When a surface W atom (bonded to H and 10 W, and to Si of the adsorbate; level with the adsorbate-free surface's top heavy atom; one of 2 alike) beside the adsorbed product of the step SiH2* → SiH* + H* (earlier: SiH4 dissociates at its bond to H, then the fragment gives H to the face) on bare W(110) (coverage 0.88 per nm²) is calculated with r²SCAN on r²SCAN+rVV10 geometries (remark: the product may have lower forms), the ground-state partial charge on W from Bader analysis is 0.13 e, the W Bader charge (core-hole state, incl. hole charge) is -0.51 e and the initial-state ΔBE(W 4f7/2) range across like atoms (max − min) is 0.28 eV.
When a W atom (in Cl3W; bonded to 3 Cl, and to 4 Ta of the surface) of the adsorbed product of the step WCl4* → WCl3* + Cl* (earlier: WCl5 dissociates at its bond to Cl) on bare Ta(110) surface (adsorption density 0.81 nm⁻²) is calculated with r²SCAN on r²SCAN+rVV10 geometries (remark: the product may have lower forms), the ground-state partial charge on W from Bader analysis is 0.04 e, the W Bader charge (core-hole state, incl. hole charge) is -0.26 e and the Bader electrons gained by the adsorbate upon core-hole creation (overestimates the charge transfer) is 1.23.
When a W atom (in F5W; bonded to 5 F, and to 2 O of the surface) of reacted WF6 (split into F5W (on Ga and O) and F (on Ga)) on bare β-Ga2O3(010) (coverage 0.73 per nm²) is calculated with r²SCAN on r²SCAN+rVV10 geometries (remark: the surface is metastable, as it has a lower form; other products may be lower), the ground-state partial charge on W from Bader analysis is 3.26 e.
When a W atom (bonded to 6 F, and to O of the surface) of intact adsorbed WF6 on clean (-111) face of ZrO2 in the monoclinic phase (adsorption density 0.75 nm⁻²) is calculated with r²SCAN on r²SCAN+rVV10 geometries (remark: at best metastable, as a reacted form is lower), the ground-state partial charge on W from Bader analysis is 3.32 e.
We ran r²SCAN on r²SCAN+rVV10 geometries on a W atom (in Cl2OW; bonded to O and 2 Cl, and to 2 O of the surface) of reacted WOCl4 (split into Cl2OW (on Al and O) and 2 × Cl (on Al)) on bare, unpassivated (0001) surface of the α polymorph of Al2O3 (adsorption density 0.73 nm⁻²) (remark: other products may be lower) and found that its ground-state partial charge on W from Bader analysis is 2.74 e.
We ran r2SCAN on W substituting for Mo in amorphous Mo2C (unweighted average over sites) (remark: a learned potential made the glass) and found that its Bader charge of W is 0.55 e, its volume of the Bader basin of W is 14.9 Å^3, its μ(W) is 0 μB and its first-neighbour distance of the W atom is 2.16 Å.